Computed values

MgMnBi2S4Cl2 (space group C2/m) by PBEsol+DMFT (remark: not the ground state) -> largest persistent d-electron local moment in the paramagnet 4.801 Bohr magnetons, largest instantaneous d-shell magnetic moment 4.822 Bohr magnetons
Al6Fe5Mn (010) (space group Cmmm), 6.1 Å film by HSE06 -> net magnetic moment μ 1.34 μB per atom